formula	space group	system	theory	remark	result
Er₂Ra₃O₅I₂ (001)	I4/mmm	-	HSE06, with the vacuum from r²SCAN	4f levels left out	HSE06 ionization potential of the most stable surface 7.11 eV; electron affinity χ calculated with HSE06 2.05 eV
Ni₃Ca₂Ge₂	Pmma	-	r2SCAN	-	elongation of the equilibrium crystal habit 1.05; Wulff shape flatness 1.18; fractional area of the dominant set of symmetry-equivalent faces on the Wulff polyhedron 24 %; weighted surface energy of the Wulff shape 1.20 J/m2; E_f of a 5 nm nanoparticle -0.342 eV/atom; equilibrium morphology sphericity 0.94
IrYO₅	C2/c	-	r2SCAN	-	mean atomic volume 13.9 Å3/atom
Fe13Ge2	C2/m	(201) surface	r2SCAN	-	γ_surf 2.40 J/m2
NiAsS₃	C2/m	-	HSE06	-	calculated energy gap 2.24 eV
WNb₃Se₈ (0001)	P6₃/mmc	-	r²SCAN+rVV10	-	γ_surf 0.21 J/m2
CaLa8Ir4	C2/m	(10-1) surface	r2SCAN	-	γ_surf 0.52 J/m2
defect chalcopyrite mercury gallium telluride	-	neutral Ga vacancy	r²SCAN+rVV10	-	vacancy-induced Δμ_tot 1 μ_B
Nb₃Te₄S₂	C2/m	-	r²SCAN+rVV10	-	mass density 6.35 g/cm^3; energy above the convex hull of competing phases 58 meV atom⁻¹; cohesive energy Ec 4.81 eV/atom; electronic DOS g(EF) 0.30 per eV per atom
Ga₈Ag₇NaO₁₆	C2/m	-	r²SCANh	-	mean atomic volume 11.9 Å3/atom
ZnCaSi₂O₆ clinopyroxene	-	-	r2SCAN	-	E_form -2.87 eV/atom
LaMn2Ge2	I4/mmm	elements: metals	r2SCAN	-	formation energy of the most stable exchange antisite pair 2.48 eV